{"compound": "tetragonal AlTi", "space_group": "P4/mmm, No. 123", "system": "CuAu-type (L1_0), uniaxial strain along the (100) plane normal, no lateral relaxation", "method": "DFT (r2SCAN)", "remark": "run without spin, though a magnetic state lies lower at the highest stress; past the first instability in r2SCAN", "effective elastic modulus of the slowest sound wave at tensile strain ε = 21% [GPa]": 4.3}